Computed values

Compound & Case & Theory & Remark & Isotropic component of the ¹⁷⁷Hf hyperfine tensor [MHz] & Axial hyperfine constant b of hafnium-177 with A∥ = a + 2b [MHz] \\
\hline
monoclinic hafnia & N-H pair (N$_{\mathrm{i}}$–H$_{\mathrm{i}}$), charge -1, spin 1/2, about C1 symmetry, nucleus: Hf with 7 O at 2.12 to 2.30 Å, 1 N at 2.21 Å and 1 H at 2.45 Å, 2.21 Å from the atom with the most spin & HSE06 hybrid DFT & this charge is never the stable one; the isotropic part lacks core polarization & -24.0 & -0.52 \\